At the transition-state theory on optB88-vdW//r²SCAN+rVV10 (no better than guessing on published processes) level, the initial uptake of tris(dimethylamino)silane after the inhibitor aniline (100 Pa; a layer with a one-molecule gap in each cell wherever it stays) on clean ruthenium (0001) versus OH-terminated amorphous SiO2 (4.1 OH/nm²) (partial pressure of the precursor: 10 Pa) (remark: r2SCAN+rVV10 missed its lab check on sticking probabilities; first steps on ideal surfaces, not a film's selectivity; one patch of a glass that a learned potential made; the slab has a lower form; this approach missed its lab check on selectivity; uptake on Ru(0001) may be too high) shows a log10 of the Ru(0001)/SiO2 uptake rate ratio at 150 °C of 0.2, a log10 of the Ru(0001)/SiO2 uptake rate ratio at 250 °C of 1.2 and a log10 of the Ru(0001)/SiO2 uptake rate ratio at 350 °C of 2.2.